optB88-vdW//rev-vdW-DF2 predicts that the (11-20) facet of tantalum silicide TaSi₂ (space group P6₄22) (outer planes as cut: TaSi2/Si2/Ta2/Si2 at depths of 0.0/1.1/1.2/1.3 Å) (remark: not checked against measurements) has a γ_surf of 2.26 J/m2.
BEEF-vdW on rev-vdW-DF2 geometries gives an ordered monolayer of the carboxylic acid C3H6O2 (R-COOH → RCOO* + H*, R = ethyl, H* on a surface anion) on adsorbate-free Cu₂O(111) (coverage 4.84 molecules nm⁻², 3 per surface cell) (remark: this kind of calculation missed its lab check; such changes were mostly too negative; a non-stoichiometric surface may be more stable; not every molecule is bonded to the surface; protons moved, so the layer isn't quite the equation's product; includes a rearrangement of the surface) a coating-induced vacuum level shift without band bending of -1.03 eV.